amorphous Sn80In20 oxide; r2SCAN+rVV10 (remark: a learned potential made the glass); density: 6.541 g/cm³; Young's modulus: 115 GPa; mean coordination of the cations: 5.86; mean bond length: 2.085 Å; formation energy: -1.73 eV/atom
amorphous Fe74B17C9; DFT (r2SCAN) (remark: a learned potential made the glass); density: 7.268 g/cm³; mean coordination: 11.8; mean bond length: 2.428 Å; formation energy: 0.0876 eV/atom
Fe0.7Ni0.2Zr0.1 metallic glass; DFT (r2SCAN) (remark: a learned potential made the glass); density: 7.763 g/cm³; mean coordination: 12.6; mean bond length: 2.636 Å; formation energy: 0.0330 eV/atom
a-P15Sb55Te30; r2SCAN+rVV10 (remark: a learned potential made the glass); density: 5.753 g/cm³; Young's modulus: 27.6 GPa; mean coordination: 2.86; mean bond length: 2.800 Å; formation energy: 0.0869 eV/atom
a-Ge50S39Si11; r2SCAN+rVV10 (remark: a learned potential made the glass); density: 3.574 g/cm³; Young's modulus: 41.7 GPa; mean coordination: 3.20; mean bond length: 2.353 Å; formation energy: -0.168 eV/atom
amorphous Co34Fe34B32; DFT (r2SCAN) (remark: a learned potential made the glass); density: 7.550 g/cm³; mean coordination: 11.9; mean bond length: 2.366 Å; formation energy: -0.0424 eV/atom
a-Pb0.5Ta0.5O1.75; r2SCAN+rVV10 (remark: a learned potential made the glass); density: 7.982 g/cm³; Young's modulus: 43.9 GPa; mean coordination of the cations: 5.49; mean bond length: 2.223 Å; formation energy: -2.42 eV/atom
a-Al0.51Ge0.49O1.745; r2SCAN+rVV10 (remark: a learned potential made the glass); density: 3.779 g/cm³; Young's modulus: 98.2 GPa; mean coordination of the cations: 4.53; mean bond length: 1.803 Å; formation energy: -2.39 eV/atom
a-Si0.69Al0.31OxNy (N/(N+O) = 0.48); r2SCAN+rVV10 (remark: a learned potential made the glass); density: 2.862 g/cm³; Young's modulus: 169 GPa; mean coordination of the cations: 4.08; mean bond length: 1.739 Å; formation energy: -2.04 eV/atom
a-Zn0.66W0.2Ga0.14O1.47; r2SCAN+rVV10 (remark: a learned potential made the glass); density: 5.902 g/cm³; Young's modulus: 72.8 GPa; mean coordination of the cations: 4.48; mean bond length: 1.940 Å; formation energy: -1.86 eV/atom
B23Co20Fe57 metallic glass; DFT (r2SCAN) (remark: a learned potential made the glass); density: 7.529 g/cm³; mean coordination: 12.2; mean bond length: 2.444 Å; formation energy: 0.00451 eV/atom
Al10B24Co37Fe29 metallic glass; DFT (r2SCAN) (remark: a learned potential made the glass); density: 7.134 g/cm³; mean coordination: 12.1; mean bond length: 2.426 Å; formation energy: -0.0652 eV/atom
a-Si0.5La0.35B0.15OxNy (N/(N+O) = 0.3); r2SCAN+rVV10 (remark: a learned potential made the glass); density: 4.298 g/cm³; Young's modulus: 101 GPa; mean coordination of the cations: 4.92; mean bond length: 2.085 Å; formation energy: -2.65 eV/atom
a-Si0.38Al0.37Zr0.25OxNy (N/(N+O) = 0.5); r2SCAN+rVV10 (remark: a learned potential made the glass); density: 3.697 g/cm³; Young's modulus: 156 GPa; mean coordination of the cations: 4.58; mean bond length: 1.903 Å; formation energy: -2.21 eV/atom
amorphous Si6Sb5Te89; r2SCAN+rVV10 (remark: a learned potential made the glass); density: 5.546 g/cm³; Young's modulus: 18.5 GPa; mean coordination: 2.37; mean bond length: 2.790 Å; formation energy: 0.0898 eV/atom
a-SiOxNy (N/(N+O) = 0.13); r2SCAN+rVV10 (remark: a learned potential made the glass); density: 2.377 g/cm³; Young's modulus: 93.7 GPa; mean coordination of the cations: 3.98; mean bond length: 1.642 Å; formation energy: -2.65 eV/atom
B10Co12Fe78 metallic glass; DFT (r2SCAN) (remark: a learned potential made the glass); density: 7.624 g/cm³; mean coordination: 12.5; mean bond length: 2.527 Å; formation energy: 0.0717 eV/atom
amorphous Si66Al34 oxide; r2SCAN+rVV10 (remark: a learned potential made the glass); density: 2.376 g/cm³; Young's modulus: 80.8 GPa; mean coordination of the cations: 4.01; mean bond length: 1.667 Å; formation energy: -2.99 eV/atom
a-La0.5Hf0.45Pb0.05O1.7; r2SCAN+rVV10 (remark: a learned potential made the glass); density: 7.621 g/cm³; Young's modulus: 93.9 GPa; mean coordination of the cations: 6.40; mean bond length: 2.319 Å; formation energy: -3.65 eV/atom
a-Ge20S45Si5Te30; r2SCAN+rVV10 (remark: a learned potential made the glass); density: 3.681 g/cm³; Young's modulus: 16.1 GPa; mean coordination: 2.55; mean bond length: 2.368 Å; formation energy: -0.216 eV/atom
a-Al0.4Si0.3Y0.3OxNy (N/(N+O) = 0.23); r2SCAN+rVV10 (remark: a learned potential made the glass); density: 3.683 g/cm³; Young's modulus: 127 GPa; mean coordination of the cations: 4.82; mean bond length: 1.990 Å; formation energy: -2.87 eV/atom
a-Y0.36Si0.35Al0.29OxNy (N/(N+O) = 0.25); a learned potential; density: 3.789 g/cm³; number density: 78.09 atoms/nm³; mean coordination of the cations: 4.985
B18Co48Fe24Y10 metallic glass; DFT (r2SCAN) (remark: a learned potential made the glass); density: 7.313 g/cm³; mean bond length: 2.545 Å; formation energy: -0.0180 eV/atom
amorphous Ni50B40W10; DFT (r2SCAN) (remark: a learned potential made the glass); density: 9.367 g/cm³; mean coordination: 11.3; mean bond length: 2.322 Å; formation energy: -0.109 eV/atom
a-As5S7Se43Te45; r2SCAN+rVV10 (remark: a learned potential made the glass); density: 4.991 g/cm³; Young's modulus: 16.9 GPa; mean coordination: 2.21; mean bond length: 2.589 Å; formation energy: 0.0980 eV/atom
a-As13Ge50Se31Sn6; r2SCAN+rVV10 (remark: a learned potential made the glass); density: 5.109 g/cm³; Young's modulus: 45.2 GPa; mean coordination: 3.29; mean bond length: 2.517 Å; formation energy: -0.0347 eV/atom
a-Si0.7Al0.15B0.15O1.85; r2SCAN+rVV10 (remark: a learned potential made the glass); density: 2.197 g/cm³; Young's modulus: 60.4 GPa; mean coordination of the cations: 3.86; mean bond length: 1.609 Å; formation energy: -2.91 eV/atom
a-Si0.81Ta0.19OxNy (N/(N+O) = 0.3); a learned potential; density: 3.629 g/cm³; number density: 72.33 atoms/nm³; mean coordination of the cations: 4.183
a-Ge18S62Si20; a learned potential; density: 2.182 g/cm³; number density: 34.06 atoms/nm³; mean coordination: 2.715
a-Ti0.39Hf0.31Zr0.19Nb0.11O2.055; r2SCAN+rVV10 (remark: a learned potential made the glass); density: 6.091 g/cm³; Young's modulus: 129 GPa; mean coordination of the cations: 6.14; mean bond length: 2.040 Å; formation energy: -3.44 eV/atom
a-As0.3Te0.3Ge0.2Sb0.2; r2SCAN+rVV10 (remark: a learned potential made the glass); density: 5.423 g/cm³; Young's modulus: 26.3 GPa; mean coordination: 2.94; formation energy: 0.0779 eV/atom
amorphous bismuth tantalum zirconium oxide (Ta/(Bi+Ta+Zr) = 0.37, Zr/(Bi+Ta+Zr) = 0.24); r2SCAN+rVV10 (remark: a learned potential made the glass); density: 7.797 g/cm³; Young's modulus: 80.1 GPa; mean coordination of the cations: 5.94; mean bond length: 2.156 Å; formation energy: -2.64 eV/atom